Compound, Space group, Case, Method, Remark, Result
Rb2CdFCl3, Immm, -, HSE12s, -, me* 0.46 m_e
Mo3Cu4Al4, Cm, "neutral Al(Mo) (site 3 of 3), 33-atom cell, from the pure elements", vdW-DF-cx, doubtful: it includes the strain energy of another functional's geometry, formation energy E_f -0.4 eV
La4Ni4FeRu3Al8, I-42m, -, GGA-PBEsol, -, net spin moment 0.0 μB/atom
FeCo2Ga, Fm-3m, "Ru(Fe), 1 in 8", GGA-PBEsol, -, "near-Fermi-level density of states (DOS, window half-width ≈ 0.4 eV) 0.532 states/eV per atom; spin polarisation near the Fermi level -15.11 %; cell spin magnetic moment 39.56 μ_B; maximum local spin moment 2.771 μ_B"